Calculated properties

PBEsol ΔSCF on r²SCAN+rVV10 geometries predicts that a surface Ir atom (bonded to 9 Ir, and to Ta of the adsorbate; 0.1 Å above the adsorbate-free surface's top heavy atom; one of 2 alike) beside the adsorbed product of the step Ta(NMe2)5 → Ta(NMe2)4* + NMe2* on bare Ir(111) (coverage 0.98 per nm²) (remark: its lab check passed, but had no case like this; the product may have lower forms) has an E_B(Ir 4f7/2) (E_F = 0, calibrated to one experimental line) of 60.29 eV and an Ir 4f7/2 core-level shift with respect to the substrate line of -0.52 eV.